First-principles data

Mn₂S₈TiV in P1 by DFT-HSE06 -> maximum spin magnetic moment on a single atom 3.435 μB
S₂TbTl in R3̄m by WC -> maximum spin magnetic moment on a single atom 5.891 μB
Sn2FeTe2F2 in P-4m2 by DFT-HSE06 (remark: doubtful: the cell isn't fully relaxed) -> maximum spin magnetic moment on a single atom 3.535 μB
C₈H₃₂B₆CrO₂ in P2₁/c by DFT-r2SCAN (remark: not the ground state; doubtful: the run may have ended in a false, metastable or unconverged electronic or spin state) -> maximum spin magnetic moment on a single atom 1.989 μB
gamma-MnS in P6₃mc, under 1.5 GPa by DFT-r2SCAN (remark: not the ground state) -> maximum spin magnetic moment on a single atom 4.369 μB; vs experiment: MnS (wurtzite, P63mc) at ambient pressure: ordered moment 5 μB (for Mn)
C₁₀H₂₄Cu₂N₄O₈ in P1̄, under 8 GPa by r²SCAN+D3(BJ)+SOC (remark: not the ground state) -> maximum spin magnetic moment on a single atom 0.616 μB, magnitude of the largest atomic orbital magnetic moment 0.042 μB
MnO₈Pb₃ in R3̄m by BEEF-vdW (remark: doubtful: it relaxed to a cell whose proportions differ from the given one's by over 8%) -> maximum spin magnetic moment on a single atom 2.847 μB, median optical transition energy 3.523 eV
Cd4MnS4Se in I-4, spins alternating (001) planes by DFT-HSE06 -> maximum spin magnetic moment on a single atom 4.463 μB
MgMnSe₂ in P4/mmm by DFT-r2SCAN (remark: not the ground state) -> maximum spin magnetic moment on a single atom 4.622 μB, orbital contribution to the magnetic moment of the most magnetic element 0.005 μB
CoCuF₆Rh in P312, collinear up-up-down state by LDA+U -> maximum spin magnetic moment on a single atom 2.600 μB, relative energy vs. the run started with all spins parallel -0.655 meV per Co atom
CoCu₄S₇Sn₂ in C2 by WC (remark: not the ground state) -> maximum spin magnetic moment on a single atom 2.156 μB
SSiU in P4/nmm by HISS -> maximum spin magnetic moment on a single atom 1.832 μB
Ba₂FeO₆Ru in Fm3̄m, uniaxial strain ε = +0.75% along [111] by DFT-HSE06 -> maximum spin magnetic moment on a single atom 4.171 μB
NiO₃Sc in Pnma, ferromagnetic by DFT-PBEsol -> maximum spin magnetic moment on a single atom 0.674 μB
H4MnP3NS6 in R3 by DFT-r2SCAN -> maximum spin magnetic moment on a single atom 4.425 μB
Co₄N₁₂P₆S in I4̄3m by DFT-HSE06 (remark: not the ground state) -> maximum spin magnetic moment on a single atom 2.662 μB